ωB97M(2)//PBE0-D3(BJ) gives the gas-phase reaction TiI4 + H2O → TiI3(OH) + HI (remark: not checked against measurements; the barrier from the reactants' complex may be much higher) a one-step activation enthalpy at 298 K relative to the separated reactants of 62.7 kJ/mol.
CCSD(T)//PBE0-D3(BJ) gives the gas-phase reaction GaH2(OtBu) → GaH + tBuOH (remark: not checked against measurements) a ΔH‡ (298 K), one step of 229.0 kJ/mol.
r2SCAN-D4//ωB97X-D3(BJ) gives the abstraction reaction SiH₂Cl₂ + O → SiHCl₂ + OH in the gas phase (remark: the same calculation in ωB97M-V missed its lab check on activation energies) a TS enthalpy relative to isolated reactants (triplet surface, T = 298 K) of -28.6 kJ/mol.
r2SCAN-D4//PBE0-D3(BJ) gives the gas-phase reaction Nb(NEtMe)5 → Nb(NHMe)(NEtMe)4 + C2H4 (remark: not checked against measurements) a ΔH‡ (298 K), one step of 274.6 kJ/mol.
r2SCAN-D4//ωB97X-D3(BJ) gives the gas-phase reaction CH3C(O)OH + Si(O)(OSiH3)3 → CH2C(O)OH + Si(OH)(OSiH3)3 (second reactant: a molecular model of a non-bridging oxygen, which is an Si-O radical; surface modeled: silica) (remark: not checked against measurements) an enthalpy barrier at 298 K with respect to the free reactants on the doublet potential energy surface of -35.8 kJ/mol.
r2SCAN+rVV10//PBE0-D3(BJ) predicts that the gas-phase reaction Hf(CH3)2Cp2 → Hf(CH2)Cp2 + CH4 (remark: the same calculation in ωB97M-V missed its lab check on main-group barriers; the saddle lies below the separated products) has an enthalpy of activation at 298 K for a single step of 162.2 kJ/mol.
CCSD(T)//PBE0-D3(BJ) predicts that the gas-phase reaction GaH2(SiH3) → GaH + SiH4 (remark: not checked against measurements) has a ΔH‡ (298 K), one step of 150.7 kJ/mol.
CCSD(T)//ωB97X-D3(BJ) predicts that the gas-phase silylation NbF5 + SiH4 → Nb(SiH3)F4 + HF (remark: not checked against measurements; its basis overbinds saddles with such heavy atoms, so the barrier is probably too low) has an enthalpy of activation at 298 K (singlet pathway, from separated reactants) of 173.1 kJ/mol.
CCSD(T)//ωB97X-D3(BJ) predicts that the gas-phase protolysis BBr3 + HCl → BBr2Cl + HBr (remark: the same calculation in ωB97M-V missed its lab check on activation energies; its basis overbinds saddles with such heavy atoms, so the barrier is probably too low) has an enthalpy of activation at 298 K (singlet pathway, from separated reactants) of 88.0 kJ/mol.
r2SCAN-D4//PBE0-D3(BJ) gives the gas-phase reaction SiEt4 → SiHEt3 + C2H4 (remark: not checked against measurements) a ΔH‡ (298 K), one step of 344.4 kJ/mol.
PBE0-D3(BJ)//ωB97X-D3(BJ) predicts that the protolysis reaction Rh(CH₂CHCH₂)₃(g) + CH₃CH(CH₃)OH(g) → Rh(CH₃CH(CH₃)O)(CH₂CHCH₂)₂(g) + CH₃CHCH₂(g) (remark: the same calculation in ωB97M-V missed its lab check on activation energies; the saddle lies below the separated products) has an enthalpy of activation at 298 K (singlet pathway, from separated reactants) of 47.8 kJ/mol.
r2SCAN-D4//ωB97X-D3(BJ) predicts that the abstraction reaction HfCl₄ + SiH₃ → HfCl₃ + SiH₃Cl in the gas phase (remark: the same calculation in ωB97M-V missed its lab check on activation energies; the saddle lies below the separated products; strong spin-orbit coupling is left out) has an enthalpy barrier at 298 K with respect to the free reactants on the doublet potential energy surface of 40.2 kJ/mol.
ωB97M(2)//PBE0-D3(BJ) gives the gas-phase reaction AlH2Cl → AlH + HCl (remark: not checked against measurements) a ΔH‡ (298 K), one step of 306.8 kJ/mol.
r2SCAN-D4//ωB97X-D3(BJ) gives the gas-phase reaction HfI4 + HOSiH2OSiH2OH → Hf(OSiH2OSiH2OH)I3 + HI (second reactant: a molecular model of a pair of neighbouring silanols; surface modeled: silica) (remark: not checked against measurements; a proton relay through the neighboring OH wasn't searched, and can be far lower; another of the model's groups binds in the highest saddle, which may lie too low) an enthalpy of activation at 298 K (singlet pathway, from separated reactants) of -55.5 kJ/mol.
PBE0-D3(BJ) predicts that the gas-phase reaction GaEt3 → GaHEt2 + C2H4 (remark: the same calculation in ωB97M-V missed its lab check) has a ΔH‡ (298 K), one step of 137.0 kJ/mol and an entropy of activation at 298 K and 1 bar (one step) of -20 J/(mol K).
PBE0-D3(BJ) predicts that the gas-phase reaction AlH2(iPr) → AlH3 + propene (remark: the same calculation in ωB97M-V missed its lab check; the saddle lies below the separated products) has a ΔH‡ (298 K), one step of 104.7 kJ/mol and an entropy of activation at 298 K and 1 bar (one step) of -15 J/(mol K).